First-principles data

At the GGA-PBE level, B3 AlSb (+1.5% strain applied along the [110] axis) shows a strain energy per atom of 1.545 meV/atom and a uniaxial stress σ (positive in tension) of 1.103 GPa. According to r²SCAN, α-GeTe (under biaxial strain of -2% in the (0001) plane) has a strain energy per atom of 6.692 meV/atom and an avg. in-plane stress (+ = tension) of -1.909 GPa. According to r2SCAN+D3(BJ), rock-salt BrNa (-2% strain applied along the [001] axis) has a strain energy per atom of 1.864 meV/atom and a uniaxial stress σ (positive in tension) of -1.179 GPa. At the GGA-PBEsol level, cubic BAs (F-43m) (+1.2% uniaxial strain along [111]) shows a strain energy per atom of 1.957 meV/atom and a uniaxial stress σ (positive in tension) of 3.859 GPa. According to GGA-PBEsol, antifluorite K2Te (+2% strain applied along the [001] axis) has a strain energy per atom of 0.769 meV/atom and a uniaxial stress σ (positive in tension) of 0.383 GPa. At the revTPSS level, InAl2P2As (I-4m2) (+3% biaxial strain in the (001) plane) shows a strain energy per atom of 12.46 meV/atom and an avg. in-plane stress (+ = tension) of 2.863 GPa. According to PET-OMat-S (machine-learned potential), L12 In3Y ((001) in-plane biaxial strain of +1%, no out-of-plane cell relaxation) has a strain energy per atom of 1.681 meV/atom and an avg. in-plane stress (+ = tension) of 1.034 GPa. At the r2SCAN+rVV10 level, GaBNAs (P-6m2) (+1% biaxial strain in the (0001) plane) shows a strain energy per atom of 5.291 meV/atom and an avg. in-plane stress (+ = tension) of 5.204 GPa. At the PET-OMAD-S (machine-learned potential) level, ordered Sc0.5Al0.5N (P-4m2) ((001) in-plane biaxial strain of +2%, no out-of-plane cell relaxation) shows a strain energy per atom of 10.59 meV/atom and an avg. in-plane stress (+ = tension) of 6.668 GPa. At the r2SCAN+rVV10 level, C (R-3m) (under biaxial strain of -4.5% in the (0001) plane) shows a strain energy per atom of 160.8 meV/atom and an avg. in-plane stress (+ = tension) of -71.85 GPa. At the PET-OMat-S (machine-learned potential) level, anatase O2Ti (I4_1/amd) (under biaxial strain of +1% in the (001) plane) shows a strain energy per atom of 2.123 meV/atom and an avg. in-plane stress (+ = tension) of 2.876 GPa. At the GGA-PBEsol level, GaAlPSb (Pmm2) (-3.6% uniaxial strain along [010], other dimensions held) shows a strain energy per atom of 13.61 meV/atom and a uniaxial stress σ (positive in tension) of -5.023 GPa. At the EAM (force field) level, Na (Im-3m) (+4.5% shear deformation between [110] and [001]) shows a strain energy per atom of 1.399 meV/atom and a σ_shear of 0.254 GPa. According to r²SCAN, rock-salt NSc (under biaxial strain of -3.6% in the (001) plane) has a strain energy per atom of 49.77 meV/atom and an avg. in-plane stress (+ = tension) of -21.25 GPa. At the GGA-PBEsol level, As2BGa (P-4m2) (under biaxial strain of -1% in the (001) plane) shows a strain energy per atom of 2.171 meV/atom and an avg. in-plane stress (+ = tension) of -1.847 GPa. According to revPBE+D3(BJ), rock-salt MgS (Fm-3m) (+3% strain applied along the [001] axis) has a strain energy per atom of 6.908 meV/atom and a uniaxial stress σ (positive in tension) of 4.288 GPa. At the PET-OMat-S (machine-learned potential) level, rhombohedral Al4C3 (R-3m) (under biaxial strain of -0.8% in the (0001) plane) shows a strain energy per atom of 1.987 meV/atom and an avg. in-plane stress (+ = tension) of -3.488 GPa. At the GGA-PBEsol level, rock-salt ClLi (under biaxial strain of -3% in the (110) plane) shows a strain energy per atom of 7.927 meV/atom and an avg. in-plane stress (+ = tension) of -2.556 GPa. At the GGA-PBEsol level, rock-salt BaS (Fm-3m) ((110) in-plane biaxial strain of -2.4%, no out-of-plane cell relaxation) shows a strain energy per atom of 14.43 meV/atom and an avg. in-plane stress (+ = tension) of -2.974 GPa. At the SevenNet-l3i5 (machine-learned potential) level, InNaSe2 (R-3m) (under biaxial strain of -3.6% in the (0001) plane) shows a strain energy per atom of 19.30 meV/atom and an avg. in-plane stress (+ = tension) of -3.639 GPa. According to PET-MAD-S 1.6 (machine-learned potential), MgZnO2 (R3m) (+1.5% biaxial strain in the (0001) plane) has a strain energy per atom of 4.546 meV/atom and an avg. in-plane stress (+ = tension) of 3.953 GPa. At the GGA-PBE level, β-Mg2Si (-1.6% strain applied along the [111] axis) shows a strain energy per atom of 2.044 meV/atom and a uniaxial stress σ (positive in tension) of -1.828 GPa. According to GGA-PBEsol, alpha-GaN (uniaxial ε_[0001] = -3%, ε⊥ = 0) has a strain energy per atom of 12.76 meV/atom and a uniaxial stress σ (positive in tension) of -11.98 GPa. At the PET-OMat-S (machine-learned potential) level, zinc-blende ZnS (F-43m) (+1.5% biaxial strain in the (001) plane) shows a strain energy per atom of 2.472 meV/atom and an avg. in-plane stress (+ = tension) of 1.324 GPa. At the PET-OMat-S (machine-learned potential) level, B2 MgLa (Pm-3m) (+2% uniaxial strain along [001], other dimensions held) shows a strain energy per atom of 1.455 meV/atom and a uniaxial stress σ (positive in tension) of 0.748 GPa. At the PET-OMAD-S (machine-learned potential) level, half-Heusler CoSbTi (F-43m) (under biaxial strain of +1.2% in the (001) plane) shows a strain energy per atom of 4.227 meV/atom and an avg. in-plane stress (+ = tension) of 3.392 GPa. According to GGA-PBE, ordered Mg0.5Zn0.5Se (R-3m) (-1.2% strain applied along the [0001] axis) has a strain energy per atom of 0.987 meV/atom and a uniaxial stress σ (positive in tension) of -1.270 GPa. According to GGA-PBEsol, CdO (Fm-3m) (-0.75% biaxial strain in the (111) plane) has a strain energy per atom of 0.901 meV/atom and an avg. in-plane stress (+ = tension) of -1.509 GPa. According to GGA-PBEsol, fluorite-type AuIn2 ((001) in-plane biaxial strain of -3%, no out-of-plane cell relaxation) (remark: doubtful) has a strain energy per atom of 21.41 meV/atom. At the SevenNet-l3i5 (machine-learned potential) level, GaN2Y (P3m1) (under biaxial strain of -2% in the (0001) plane) shows a strain energy per atom of 5.731 meV/atom and an avg. in-plane stress (+ = tension) of -3.138 GPa. At the GGA-PBEsol level, orthorhombic FeSe2 (uniaxial ε_[001] = +2%, ε⊥ = 0) shows a strain energy per atom of 4.897 meV/atom and a uniaxial stress σ (positive in tension) of 4.995 GPa. According to GGA-PBE, w-InN (under biaxial strain of +3.6% in the (0001) plane) has a strain energy per atom of 27.88 meV/atom and an avg. in-plane stress (+ = tension) of 7.483 GPa.